First-principles data

According to DFT (r2SCAN), VIr (space group C2/m) has a density of states within about 0.4 eV of the Fermi level of 1.024 states/eV per atom. At the SCAN level, VPd3 (space group Pm-3m) shows a density of states within about 0.4 eV of the Fermi level of 1.085 states/eV per atom, a spin polarisation near the Fermi level of 69.22 % and a largest spin moment on one atom of 1.675 μB. At the DFT (r2SCAN) level, Ga7NAs6 (space group R3m) (lattice fixed to that of Ga7NP6) shows a density of states within about 0.4 eV of the Fermi level of 0.039 states/eV per atom. At the DFT-PBEsol level, Ta5Zr (space group P2/m) shows a density of states within about 0.4 eV of the Fermi level of 1.405 states/eV per atom and a highest zone-centre vibration of the computed cell of 177.6 cm⁻¹. At the DFT (LDA) level, Hf3ZrZn2In2 (space group I4mm) shows a density of states within about 0.4 eV of the Fermi level of 0.811 states/eV per atom. According to hybrid DFT (HSE06), Sn4Ge2Si3C3 (space group P1) has a density of states within about 0.4 eV of the Fermi level of 0.075 states/eV per atom and an energy of mixing from Ge2SiC and Sn2SiC in the R3m structure of 18.84 meV/atom. According to DFT (r2SCAN), ZrV2Nb3 (space group Imm2) has a density of states within about 0.4 eV of the Fermi level of 1.349 states/eV per atom and an energy of mixing from VNb and ZrNb in the Fd-3m structure of 26.88 meV/atom. According to r2SCAN+SOC, Ti2SiGe (space group Pm) has a density of states within about 0.4 eV of the Fermi level of 0.457 states/eV per atom. At the WC level, Co4Hf3V (space group Im-3m) shows a density of states within about 0.4 eV of the Fermi level of 0.865 states/eV per atom, a spin polarisation near the Fermi level of 43.69 % and a largest spin moment on one atom of 1.478 μB. At the TM level, W2IrCu (space group Fmmm) shows a density of states within about 0.4 eV of the Fermi level of 0.914 states/eV per atom. According to DFT (LDA), Ti2NbAlC2 (space group P3m1) has a density of states within about 0.4 eV of the Fermi level of 0.338 states/eV per atom. At the r2SCAN+SOC level, MgZnTe2 (space group P-31m) shows a density of states within about 0.4 eV of the Fermi level of 0.149 states/eV per atom. At the r2SCAN+SOC level, ZrPd8 (space group I4/mmm) shows a density of states within about 0.4 eV of the Fermi level of 0.840 states/eV per atom. At the hybrid DFT (HSE06) level, VNb5N6 (space group R32) shows a density of states within about 0.4 eV of the Fermi level of 0.054 states/eV per atom. At the WC level, Y2GeS (space group R-3m) shows a density of states within about 0.4 eV of the Fermi level of 0.300 states/eV per atom. According to hybrid DFT (HSE06), Y4BiAsO4 (space group Cmmm) has a density of states within about 0.4 eV of the Fermi level of 0.117 states/eV per atom, a shear modulus (Hill average) of 35.21 GPa, a Young's modulus (Hill average) of 91.97 GPa, a highest zone-centre vibration of the computed cell of 628.9 cm⁻¹, a Poisson's ratio (Hill average) of 0.306 and a longitudinal speed of sound in a polycrystal of 4.544 km/s. At the DFT (r2SCAN) level, Co5IrNi3 (space group P31m) shows a density of states within about 0.4 eV of the Fermi level of 0.944 states/eV per atom, a spin polarisation near the Fermi level of -65.64 %, a highest zone-centre vibration of the computed cell of 277.1 cm⁻¹, a largest spin moment on one atom of 1.957 μB and an energy of mixing from Ir2Ni and Co2Ni in the P-3m1 structure of 2.943 meV/atom. According to DFT-PBEsol, Sc3Ru2Ni (space group P4/mmm) has a density of states within about 0.4 eV of the Fermi level of 0.548 states/eV per atom. At the HSE03 level, Ti4Ta4SiGe3 (space group Amm2) ((100) plane strained biaxially by -1.2%) shows a density of states within about 0.4 eV of the Fermi level of 0.464 states/eV per atom, an energy relative to the unstrained cell of 6.127 meV/atom and a mean in-plane stress, positive in tension of -5.034 GPa. At the DFT (r2SCAN) level, W5TaN6 (space group P3m1) shows a density of states within about 0.4 eV of the Fermi level of 0.649 states/eV per atom. At the vdW-DF-cx level, Ca3NbSn2O9 (space group P-3m1) shows a density of states within about 0.4 eV of the Fermi level of 0.381 states/eV per atom. According to DFT (r2SCAN), AgGeSiAs3 (space group P1) has a density of states within about 0.4 eV of the Fermi level of 0.142 states/eV per atom and a highest zone-centre vibration of the computed cell of 392.7 cm⁻¹. In the lab, MnNi3 (Pm-3m) shows an ordered moment of 3.15 μB (for Mn, atomically ordered alloy, approximate value). According to DFT-PBEsol, MnNi3 (space group R-3m) has a density of states within about 0.4 eV of the Fermi level of 1.138 states/eV per atom, a spin polarisation near the Fermi level of 17.39 % and a largest spin moment on one atom of 3.063 μB. According to optB86b-vdW, Nb5Sn (space group P2/m) has a density of states within about 0.4 eV of the Fermi level of 0.865 states/eV per atom. At the SG4 level, PbSi7C2Ge6 (space group Imm2) shows a density of states within about 0.4 eV of the Fermi level of 0.256 states/eV per atom. At the HSE12s level, Rh3Pd2PtO6 (space group C2/m) shows a density of states within about 0.4 eV of the Fermi level of 0.076 states/eV per atom, a highest zone-centre vibration of the computed cell of 750.7 cm⁻¹ and an energy of mixing from RhPdO2 and RhPtO2 in the R-3m structure of 4.221 meV/atom. At the DFT-PBEsol level, Sc6Ag4AlIn (space group I4/mmm) shows a density of states within about 0.4 eV of the Fermi level of 0.869 states/eV per atom, a shear modulus (Hill average) of 37.13 GPa, a Young's modulus (Hill average) of 97.54 GPa, an elastic constant C11 of 150.1 GPa, an elastic constant C12 of 33.30 GPa and an elastic constant C13 of 76.76 GPa. At the WC level, LaCo2Sb2 (space group Fmmm) shows a density of states within about 0.4 eV of the Fermi level of 0.731 states/eV per atom, a spin polarisation near the Fermi level of -33.48 % and a largest spin moment on one atom of 0.883 μB. At the DFT (r2SCAN) level, V3Re (space group Cmmm) shows a density of states within about 0.4 eV of the Fermi level of 0.889 states/eV per atom. According to WC, Ca4GeP (space group P4/mmm) has a density of states within about 0.4 eV of the Fermi level of 0.401 states/eV per atom. According to r2SCAN+SOC, Ni3AgAu2In6 (space group R-3) has a density of states within about 0.4 eV of the Fermi level of 0.441 states/eV per atom. According to WC, Hf3Rh3Ni2B (space group P-62m) has a density of states within about 0.4 eV of the Fermi level of 0.468 states/eV per atom.